Simulation summary

Ni7 Pd2 Y3 (R3̄m, #166) / r2SCAN meta-GGA / shortest Ni–Ni distance 2.47 angstrom / shortest Ni–Pd bond length 2.59 angstrom / shortest Y–Ni bond length 2.82 angstrom / shortest Y–Pd bond length 2.89 angstrom
Pu1 S2 (P4/nmm, #129) / r2SCAN meta-GGA / shortest S–S distance 2.80 angstrom / shortest Pu–S bond length 2.89 angstrom
Na2LiScBr6 (R3) / r2SCAN+rVV10 / shortest Sc–Br bond length 2.64 angstrom / shortest Li–Br bond length 2.66 angstrom / shortest Na–Br bond length 2.87 angstrom
Al1 Fe1 Mg30 O32 (P4/mmm, #123) / r2SCAN+U / shortest Al–O bond length 1.85 angstrom / shortest Mg–O bond length 2.01 angstrom / shortest Fe–O bond length 2.19 angstrom
Sc3ZnC (Imma) / r2SCAN meta-GGA / shortest Sc–C bond length 2.26 angstrom / shortest Sc–Zn bond length 2.79 angstrom
Hg2 O6 Se1 Zn1 (P1̄, #2) / r2SCAN meta-GGA / shortest Se–O bond length 1.63 angstrom / shortest Hg–O bond length 2.02 angstrom / shortest Zn–O bond length 2.07 angstrom
Bi1 Br6 K1 Pb1 (P3̄1c, #163) / r2SCAN+rVV10 / shortest Bi–Br bond length 2.87 angstrom / shortest Pb–Br bond length 3.02 angstrom / shortest K–Br bond length 3.24 angstrom
Cu1 Mn1 Se2 Te1 Tl1 (P2₁/m, #11) / r2SCAN meta-GGA / shortest Cu–Se bond length 2.43 angstrom / shortest Mn–Se bond length 2.53 angstrom / shortest Cu–Te bond length 2.62 angstrom / shortest Tl–Se bond length 3.24 angstrom
Ag1 K2 Nb1 O4 (I4̄, #82) / r2SCAN meta-GGA / shortest Nb–O bond length 1.86 angstrom / shortest Ag–O bond length 2.32 angstrom / shortest K–O bond length 2.59 angstrom
F1 In1 N1 (C2/m, #12) / r2SCAN+rVV10 / shortest N–N distance 1.09 angstrom / shortest In–F bond length 2.28 angstrom
LaRu2Ga2C (P4/mmm) / r2SCAN meta-GGA / shortest Ru–C bond length 2.06 angstrom / shortest Ru–Ga bond length 2.58 angstrom / shortest La–C bond length 2.85 angstrom
B6 Np1 (Pm3̄m, #221) / r2SCAN meta-GGA / shortest B–B distance 1.63 angstrom / shortest Np–B bond length 3.01 angstrom